Calculated properties

## Y3Au2Ga (space group P4/mmm), +1.5% axial strain in the [100] direction
r2SCAN results
average DOS within approximately ±0.2 eV of the Fermi level: 0.521 states/eV per atom
strain energy Es: 1.349 meV atom⁻¹
axial stress under uniaxial loading (tensile positive): 1.023 GPa

## Zr2GaN (space group P63/mmc)
PBEsol results
average DOS within approximately ±0.2 eV of the Fermi level: 0.325 states/eV per atom
GH: 96.51 GPa
Young's modulus (Voigt–Reuss–Hill average): 240.5 GPa
elastic constant C11: 280.3 GPa
elastic constant C12: 93.39 GPa
elastic constant C13: 104.8 GPa